Simulation summary

Q: What does DFT-r2SCAN give for a neutral vacant arsenic site (site 2 of 4) in GaInPAs in R3m (48-atom supercell, elemental reference states) (remark: doubtful)?
A: The defect formation energy is 2.40 eV.